DFT results

| compound | case | theory | remark | quadrupole coupling eQVzz/h of ²⁷Al [MHz] | net spin on the atom (in its Voronoi cell) [electrons] |
|---|---|---|---|---|---|
| alpha-alumina | Ru_i defect, charge -1, spin 1/2, about C1 symmetry, nucleus: Al with 4 O at 1.78 to 2.00 Å and 1 Ru at 2.28 Å, 2.28 Å from the atom with the most spin | DD-PBE0 on HSE06 geometries | this charge is never the stable one | -10.4 | -0.011 |